Simulation summary

formula & space group & system & method & remark & result \\
\hline
a-WO$_3$ with 4.1 OH/nm² (W native oxide model) & - & tricarbonyl(trimethylenemethane)ruthenium adsorbed on a full inhibitor layer of butylphosphonic acid (bound by BuPO3H2 + OH* → PC4H10O3* + H2O; 1.4 per nm²), less one molecule per cell,, 10 Pa gas pressure, 1.46 nm² cell & transition-state theory on r2SCAN+rVV10 & not checked against measurements; one patch of a glass that a learned potential made; with estimated vibrations & log10 θ$_{eq}$ of the intact molecule at 250 °C, neglecting reactions -7.2 \\
amorphous InGaZnO4 of low density (5.24 g/cm³) & - & In atom (bonded to 5 O; to 6 O without the defect; 2.87 Å from the defect) at an O vacancy holding one H (charge -1; as H on metal; the missing O was bonded to 2 In and 1 Ga; nearest metals In at 1.6 Å, In at 2.0 Å, In at 2.9 Å, In at 3.5 Å and Ga at 3.5 Å) & HSE06 on r2SCAN geometries & such values missed their lab check, which had only other elements; a learned potential made the glass; metals trap two of the electrons, and in HSE06 such forms are almost never as stable as charge +1 & C_Q(¹¹⁵In) 428 MHz \\
HfO2 & Pca21 & vanadium (V, which isn't a vacancy) on Hf's site & HSE06 & - & minimum V–O interatomic distance in charge state +1 1.68 Å; magnitude of the V displacement from its lattice site for defect charge +1 0.21 Å; minimum V–O interatomic distance in charge state 0 1.74 Å; magnitude of the V displacement from its lattice site for defect charge 0 0.24 Å; minimum V–O interatomic distance in charge state -1 2.03 Å; magnitude of the V displacement from its lattice site for defect charge -1 0.09 Å \\
α-cristobalite SiO$_2$(101) with a surface NH$_2$ density of 4.9 nm⁻² & - & band of the skeletal bend at N bonded to two C and Hf (mixed with the skeletal bend at Hf bonded to five N; the higher in wavenumber of 2 such; 2 modes per cell) at the reacting site after the step N-H* + Hf(NEtMe)4 → N-Hf(NEtMe)3* + HNEtMe, supercell cross-section 1.6 nm² & r2SCAN+rVV10 & one of several forms of this termination; the product may have lower forms & fraction of the band's vibrational character from the assigned motion 45 % \\
initially adsorbate-free β-Ga$_2$O$_3$(010) surface in a rearranged configuration, at an adsorbed HF loading of 15.3/nm² & - & 1.37 nm^2 surface supercell & r2SCAN+rVV10 & a rebuilt layer, which a real surface needn't reach & mean Bader charge of lifted surface O bonded to 2 H from the added atoms, before modification -1.29 e; ⟨q$_{Bader}$⟩ after modification, lifted surface O bonded to 2 added H -1.19 e \\
HfSiO4 & I41/amd & vacancy of Hf, in its lowest form at each charge & HSE06 & a doubtful state; not checked against measurements & variation in defect formation energy with Fermi level at the top of the valence band, charge state -4, isotropic volume change of -1.5% 283 meV; variation in defect formation energy with Fermi level at the top of the valence band, charge state -4, isotropic volume change of +1.5% -332 meV; strain-induced shift in formation energy under -2% in-plane biaxial strain on (001), q = -4, E$_F$ = E$_{VBM}$ 238 meV; strain-induced shift in formation energy under +2% in-plane biaxial strain on (001), q = -4, E$_F$ = E$_{VBM}$ -544 meV; strain-induced shift in formation energy for the lowest-energy defect orientation, uniaxial stress along [100], -1% strain, q = -4, E$_F$ = E$_{VBM}$ 71 meV; strain-induced shift in formation energy for the lowest-energy defect orientation, uniaxial stress along [100], +1% strain, q = -4, E$_F$ = E$_{VBM}$ -115 meV \\
elemental potassium (K) & Cmcm & r2SCAN-optimized geometry with lattice parameters a < b < c & r2SCAN + Boltzmann transport with a constant mean free path & this method missed its lab check; in the main functional it relaxed into a higher symmetry & single-band carrier concentration at 295 K from the absolute value of the mean R$_H$ 1.29 ×10²² cm⁻³; μ$_H$(295 K) per nm of mean free path 2.11 cm²/Vs \\
otherwise H-passivated 4H-SiC(0001) surface with bilayer-high steps & - & reaction SiHCl(g) → SiHCl* (addition to dangling bonds; one Si atom bonds to the bare site) at a bare C atom at a step's edge, co-adsorbed H on an adjacent C, slab supercell with 2.62 nm² surface area per side & RPBE//r2SCAN+rVV10 & not checked against measurements & reaction energy ΔE, separated reactants → product -1.57 eV \\
tetragonal-phase ZrO$_2$ with space group P42/nmc & - & +1% biaxial strain relative to the polar phase's (111) plane, lowest-energy orientation for this phase & r2SCAN+rVV10 & - & effective coordination number of Zr 6.5; average bond distance of Zr to its bonded neighbors 2.153 Å; effective coordination number of O 3.2; average bond distance of O to its bonded neighbors 2.153 Å \\
a single Mo adatom on Rh(100) & - & - & RPBE & the same calculation in r2SCAN+rVV10 missed its lab check on barriers & hopping diffusion barrier E$_{hop}$ along the lowest-barrier direction 1.195 eV; exchange diffusion barrier with a surface atom 0.816 eV \\
an O vacancy with added N near the interface of amorphous HfO2 on amorphous InGa3Zn2O8 & - & 0.1 Å into the amorphous HfO2 from interface 2 & HSE06 & one site in one model; a metastable level; this method missed its lab check & 0/-1 trap level above the valence band edge of amorphous InGa$_3$Zn$_2$O$_8$ 1.59 eV \\
gas-phase reaction SnCl(NMe2)3 → SnCl(NMe2)2 + NMe2 & - & - & a collision-limit estimate on r2SCAN-D4//PBE0-D3(BJ) & not checked against measurements & log10 of an upper bound on the high-pressure rate constant in s⁻¹ at 200 °C 1.1; log10 of an upper bound on the high-pressure rate constant in s⁻¹ at 300 °C 4.6; log10 of an upper bound on the high-pressure rate constant in s⁻¹ at 400 °C 7.0 \\
CaPt$_2$Ge$_2$ & P4/nmm & after r2SCAN structural relaxation & r2SCAN+SOC + Boltzmann transport with a constant mean free path & the same calculation in r2SCAN missed its lab check; the mean Hall coefficient's sign depends on the scattering that is assumed; so anisotropic that a polycrystal's value can lie far from the mean & ordinary Hall coefficient R$_0$ at 295 K in a weak field parallel to a (negative for electron-like carriers) 1.23 ×10⁻¹⁰ m³/C; ordinary part of the weak-field Hall coefficient at 295 K for H//c (R$_H$ < 0 if electron-like) 0.057 ×10⁻¹⁰ m³/C; ordinary Hall effect (OHE) coefficient averaged over orientations at 295 K (weak field, negative for electrons) 0.835 ×10⁻¹⁰ m³/C \\
P4mm BaTiO$_3$(001) ferroelectric capacitor with RuO$_2$-terminated SrRuO$_3$(001) top and bottom electrodes in short circuit & - & 17 cation planes thick, ending in BaO, cubic perovskite SrRuO3 strained to fit the film, abrupt single-domain model, with La in place of all the outermost cations at its top interface, polarized away from the top interface, reached by spontaneous reversal from the opposite polarity, at the interface that the polarization points toward & r2SCAN+rVV10 & not checked against measurements & surface density of contacts between the film's Ba and the electrode's Ru 25.4 per nm²; minimum d(Ba–Ru) across the interface (film Ba, electrode Ru) 3.41 Å; average Ba(film)–Ru(electrode) bond length 3.41 Å; surface density of contacts between the film's Ba and the electrode's Sr 6.4 per nm²; minimum d(Ba–Sr) across the interface (film Ba, electrode Sr) 3.90 Å; average Ba(film)–Sr(electrode) bond length 3.90 Å \\
ligand-exchange equilibrium [Cr(H$_2$O)$_6$]³⁺ + C$_2$H$_4$NO$_2$⁻ ⇄ [Cr(C$_2$H$_4$NO$_2$)(H$_2$O)$_4$]²⁺ + 2 H$_2$O in aqueous medium & - & ligand, in any protonation state: glycinate & PBE0-D3(BJ)/SMD//B3LYP-D4 with no outer waters & the same calculation in ωB97M-V/SMD missed its lab check; the method's mean absolute error on like measurements is 8.8 log units & log10 of the association constant at 25 °C 24.3 \\
CH$_3$* → CH$_2$* + H* on the Al-terminated Al$_3$Ta(110) surface & - & - & optB88-vdW//rev-vdW-DF2 & the same calculation in rev-vdW-DF2 missed its lab check & activation energy (E$_a$) relative to the adsorbed reactant state 1.65 eV \\